DFT results

A neutral S vacancy (site 8 of 8) in VMo2NbS8 (space group Cm) (24-atom cell, from the pure elements) was studied in r2SCAN+D3(BJ), where its formation enthalpy equals 2.49 eV. Pd substituting for Pt in Hf5Co2Pt (space group Fmmm) (1 in 4) was studied in MACE-MPA-0 (machine-learned potential) (remark: doubtful), where its substitutional energy equals 1.03 eV.